DFT results

crystal & functional & remark & log10 of an upper bound on the high-pressure rate constant in s⁻¹ (200 °C) & log10 of an upper bound on the high-pressure rate constant in s⁻¹ (300 °C) & log10 of an upper bound on the high-pressure rate constant in s⁻¹ (400 °C) \\
\hline
gas-phase reaction [Sc(SiMe3)3]2 → 2 Sc(SiMe3)3 & a collision-limit estimate on ωB97M(2)//PBE0-D3(BJ) & not checked against measurements & -17.7 & -10.7 & -5.9 \\
gas-phase reaction [Mg(NiPr2)2]2 → 2 Mg(NiPr2)2 & a collision-limit estimate on ωB97M(2)//PBE0-D3(BJ) & not checked against measurements & 2.9 & 6.2 & 8.4 \\